Task: estimate the r2SCAN meta-GGA result for Al5P4As (Cm).
Answer: reciprocal of the direction-averaged inverse hole effective mass 0.386 mₑ

Task: estimate the r2SCAN meta-GGA result for CdZn4O5 (I-4).
Answer: reciprocal of the direction-averaged inverse hole effective mass 0.409 mₑ

Task: estimate the r2SCAN meta-GGA result for Sr2ScO3F (P4/nmm).
Answer: reciprocal of the direction-averaged inverse hole effective mass 1.707 mₑ

Q: What does PBEsol+D3(BJ) give for a 2D slab of SnS2 (R-3m) (1 layer)?
A: The reciprocal of the direction-averaged inverse hole effective mass is 0.448 mₑ.